- near-interface Si dangling bond backed by three C, SiO2 on the polar faces of 4H-SiC, model 2, 4H-SiC(0001) Si-face/SiO2, interface no. 1, 0.8 Å on the semiconductor side: DFT-HSE06 (remark: one site in one model; this method failed its lab check) transition level above valence band of amorphous SiO2 (0/-1) 5.16 eV, transition level below conduction band of amorphous SiO2 (0/-1) 2.31 eV